Computed values

| formula | space group | functional | remark | net spin moment [μB/atom] |
|---|---|---|---|---|
| tetragonal GeS₂ | I4̄, No. 82 | hybrid DFT (HSE06) | - | 0.00 |
| tetragonal Be₆CoFePd₄ | P4/mmm, No. 123 | DFT (r2SCAN) | - | 0.00 |
| monoclinic PdS₂Ti | C2/m, No. 12 | r2SCAN+rVV10 | the magnetic order is undecided | 0.02 |
| CoP2 | Pbca | DFT (r2SCAN) | - | 0.00 |
| monoclinic BaO₆STe | P2₁, No. 4 | DFT (r2SCAN) | - | 0.00 |
| monoclinic MgSi₃ | P2₁/c, No. 14 | DFT (r2SCAN) | - | 0.00 |
| triclinic Mo₂O₅ | P1̄, No. 2 | r2SCAN+U | - | 0.00 |
| rhombohedral K₃SbSe₄ | R3c, No. 161 | r2SCAN+rVV10 | - | 0.00 |
| monoclinic NbPd₂Se₅Y | C2, No. 5 | r2SCAN+rVV10 | - | 0.00 |
| rhombohedral N₂TaTi₂ | R3̄m, No. 166 | DFT (r2SCAN) | - | 0.00 |
| MnFe5 | F-43m | revTPSS | - | 1.01 |
| Mn3TiN3 | Pmmm | DFT (r2SCAN) | - | 0.00 |
| trigonal La₄PZn₅ | P3̄m1, No. 164 | DFT (r2SCAN) | the magnetic order is undecided | 0.18 |
| monoclinic AgGaSe₃Zn | Cm, No. 8 | r2SCAN+rVV10 | - | 0.00 |
| monoclinic BBiMnY₂ | Cm, No. 8 | r2SCAN+rVV10 | the magnetic order is undecided | 0.22 |
| tetragonal Ga₂Pt | I4₁/acd, No. 142 | DFT-PBEsol | - | 0.00 |
| BaRu2O5 | P3m1 | DFT (r2SCAN) | the magnetic order is undecided | 0.06 |
| W7Mo8Co | Pm-3m | DFT (r2SCAN) | - | 0.00 |
| orthorhombic Fe₂O₇Si₂ | Aea2, No. 41 | r2SCAN+U | - | 0.00 |
| orthorhombic GaHfO₆Sb | P2₁2₁2₁, No. 19 | r2SCAN+rVV10 | - | 0.00 |
| orthorhombic FeLi₂MgO₄ | C222₁, No. 20 | r2SCAN+U | the magnetic order is undecided | 0.50 |
| rhombohedral In₃MoO₆ | R3, No. 146 | HSEsol | - | 0.00 |
| triclinic AlN₅Ni₂Zr₂ | P1, No. 1 | DFT (r2SCAN) | - | 0.10 |
| rhombohedral CaK₂Te₅Y₂ | R3m, No. 160 | r2SCAN+rVV10 | - | 0.00 |
| tetragonal AgCoGe₂Sn | I4/mmm, No. 139 | DFT (r2SCAN) | the magnetic order is undecided | 0.00 |
| trigonal CCa₃Se | P3m1, No. 156 | DFT (r2SCAN) | - | 0.00 |
| orthorhombic CaGa₂O₅Pt | Pnma, No. 62 | DFT (r2SCAN) | - | 0.00 |
| cubic CuFeSn | F4̄3m, No. 216 | DFT (r2SCAN) | - | 0.00 |
| monoclinic Ca₄O₅Ti | C2/m, No. 12 | DFT (r2SCAN) | - | 0.00 |
| tetragonal AuInTi₂ | I4/mmm, No. 139 | DFT-PBEsol | - | 0.00 |
| tetragonal Co₂HfO₆Sn | I4₁22, No. 98 | r2SCAN+U+rVV10 | - | 0.30 |
| MnSc2HfSe6 | P31c | r2SCAN+rVV10 | - | 0.00 |